Calculated properties

1. wurtzite GaN in No. 186, uniaxial strain ∥ [0001]: -3%: PBE+rVV10L E_strained − E_unstrained 11.08 meV/atom, uniaxial normal stress (compression negative) -9.874 GPa
2. alpha-quartz SiO₂ in No. 152, ε_biax = +1% in the (0001) plane: PET-OMat-S (machine-learned potential) E_strained − E_unstrained 0.741 meV/atom, average in-plane normal stress (+ tensile, − compressive) 0.887 GPa
3. Zn₂MgO₃ in No. 156, uniaxial strain ∥ [0001]: +1.5%: rigid-ion Morse (force field) E_strained − E_unstrained 1.414 meV/atom, uniaxial normal stress (compression negative) 2.638 GPa
4. B3 AlSb, ε_biax = -3% in the (110) plane: GGA-PBE E_strained − E_unstrained 18.11 meV/atom, average in-plane normal stress (+ tensile, − compressive) -3.235 GPa
5. marcasite-type FeSe₂, ε_biax = -2.4% in the (100) plane: PET-MAD-S 1.6 (machine-learned potential) E_strained − E_unstrained 14.69 meV/atom, average in-plane normal stress (+ tensile, − compressive) -6.255 GPa
6. AlBP₂ in No. 156, uniaxial strain ∥ [11̄00]: -3%: GGA-PBE E_strained − E_unstrained 8.489 meV/atom, uniaxial normal stress (compression negative) -5.642 GPa
7. cubic TaKO₃, (001) biaxial strain, ε∥ = +1.5%, ε⊥ = 0: rev-vdW-DF2 E_strained − E_unstrained 8.896 meV/atom, average in-plane normal stress (+ tensile, − compressive) 7.098 GPa
8. AlB2N2P in P3m1, +1.5% biaxial strain in the (0001) plane, other dimensions held: LDA E_strained − E_unstrained 6.224 meV/atom, average in-plane normal stress (+ tensile, − compressive) 6.912 GPa
9. zinc-blende InP in No. 216, (001) biaxial strain, ε∥ = +1.5%, ε⊥ = 0: GFN1-xTB (tight binding) E_strained − E_unstrained 5.268 meV/atom, average in-plane normal stress (+ tensile, − compressive) 2.037 GPa
10. wurtzite AlN, (0001) biaxial strain, ε∥ = +4.5%, ε⊥ = 0: MEAM (force field) E_strained − E_unstrained 61.05 meV/atom, average in-plane normal stress (+ tensile, − compressive) 18.48 GPa
11. SiC in No. 187, ε_biax = -1.5% in the (0001) plane: LDA E_strained − E_unstrained 14.45 meV/atom, average in-plane normal stress (+ tensile, − compressive) -11.99 GPa
12. Al₂ScN₃ in No. 156, uniaxial strain ∥ [0001]: +3%: GGA-PBE E_strained − E_unstrained 10.71 meV/atom, uniaxial normal stress (compression negative) 9.563 GPa